Computed values

LiLa2CoO6 (R-3) by HSE06 -> calculated direct gap Eg^dir 2.02 eV
monoclinic FeO (C2/m) by HSE06 -> calculated direct gap Eg^dir 1.72 eV
hexagonal KLiNb₂O₄ (P6₃/mmc) by r2SCAN -> calculated direct gap Eg^dir 1.77 eV
Chevrel-phase ThMo₆S₈ by HSE06 -> calculated direct gap Eg^dir 1.59 eV, calculated band gap in the presence of spin-orbit coupling 1.39 eV
orthorhombic B₂O₃ (Pbcn) by HSE06 -> calculated direct gap Eg^dir 10.82 eV
tetragonal TlGa₂AlAs₄ (I-4) by HSE06 -> calculated direct gap Eg^dir 0.88 eV, calculated band gap in the presence of spin-orbit coupling 0.75 eV, crystallographic density Dx 5.68 g/cm^3, ΔE vs. competing phases 35 meV/atom
rhombohedral BaPb₂As₂ (R-3m) by HSE06 -> calculated direct gap Eg^dir 0.11 eV
monoclinic Ag₃PaO₄ (C2/m) by HSE06 -> calculated direct gap Eg^dir 1.89 eV
triclinic Al₁₅Ti₈IrO₄₀ (P1) by HSE06 -> calculated direct gap Eg^dir 2.69 eV, calculated band gap in the presence of spin-orbit coupling 2.46 eV, crystallographic density Dx 4.11 g/cm^3, ΔE vs. competing phases 42 meV/atom
orthorhombic Hg₃Ga₂S₆ (Fdd2), ISPIN = 1 by r2SCAN -> calculated direct gap Eg^dir 1.24 eV
Cd3BeO4 (Pmn21) by HSE06 -> calculated direct gap Eg^dir 1.84 eV
orthorhombic GeSi₇ (Pmma) by HSE06 -> calculated direct gap Eg^dir 1.09 eV, calculated band gap in the presence of spin-orbit coupling 0.96 eV
monoclinic Al₂O₃ (P2₁/c) by HSE06 -> calculated direct gap Eg^dir 6.35 eV; vs measured: Al2O3 (α, R-3c): band gap = 8.8 eV (direct)
rhombohedral NaSr₆O₆F (R-3) by HSE06 -> calculated direct gap Eg^dir 5.16 eV, calculated band gap in the presence of spin-orbit coupling 5.13 eV
orthorhombic Cs₂ZnO₂ (Ibam) by HSE06 -> calculated direct gap Eg^dir 3.78 eV, calculated band gap in the presence of spin-orbit coupling 3.72 eV
orthorhombic Be₄PoSe₃ (Pmn2₁) by HSE06 -> calculated direct gap Eg^dir 1.95 eV, calculated band gap in the presence of spin-orbit coupling 1.69 eV
triclinic MnGa₃O₆ (P-1) by HSE06 -> calculated direct gap Eg^dir 3.44 eV, crystallographic density Dx 5.51 g/cm^3, ΔE vs. competing phases 12 meV/atom
orthorhombic WO₂ (Pnma) by r2SCAN+U -> calculated direct gap Eg^dir 1.49 eV, calculated band gap in the presence of spin-orbit coupling 1.44 eV
CaScGaO4 (Pnma) by HSE06 -> calculated direct gap Eg^dir 5.27 eV
SrS2O7 (Pa-3) by HSE06 -> calculated direct gap Eg^dir 7.37 eV
orthorhombic V₂TeO₇ (P2₁2₁2) by r2SCAN -> calculated direct gap Eg^dir 3.23 eV
trigonal BiRu₂O₆ (P-31m) by r2SCAN -> calculated direct gap Eg^dir 0.28 eV
vacancy-ordered double perovskite Cs₂HfI₆ by HSE06 -> calculated direct gap Eg^dir 3.05 eV, calculated band gap in the presence of spin-orbit coupling 2.79 eV
chalcopyrite BeSiN2 (I-42d) by HSE06 -> calculated direct gap Eg^dir 4.87 eV, crystallographic density Dx 3.27 g/cm^3; vs measured: BeSiN2 (wurtzite, P63mc): density = 3.24 g/cm³ (calculated from lattice parameters, X-ray)